Task: estimate the PBE+D3(BJ) result for CSn2 (#141).
Answer: D(E) averaged from about 0.2 eV below to about 0.2 eV above EF 0.341 states/eV per atom

Task: estimate the DFT (r2SCAN) result for cubic dimagnesium stannide.
Answer: a 6.749 angstrom, calculated density 3.615 g/cm³ and average distance from each atom to its closest neighbor 2.922 angstrom
In experiments on it, a = 6.765 Å (antifluorite, 298 K) and the density is 3.53 g/cm³ (298 K).